DFT results

At the LDA level, MgTlF₃ fluoroperovskite (at 2 GPa) shows an average volume per atom of 13 Å^3/atom.

According to rVV10, W3HfSe4Te4 in Pmm2 has an average volume per atom of 25 Å^3/atom.